When a neutral Ge-on-Cd antisite in Cu2CdGeSe4 (Pc) (32-atom cell, from the pure elements) is calculated with PET-OMAD-S (machine-learned potential), the defect formation energy is 1.32 eV. When the point defect V$_{\mathrm{O}}^{0}$ (4-fold site) in Ag$_{2}$GeIn$_{2}$O$_{6}$ (C2/m, monoclinic) (33-atom cell, from the pure elements) is calculated with DFT (LDA) (remark: doubtful: it includes the strain energy of another functional's geometry), the defect formation energy is 3.71 eV.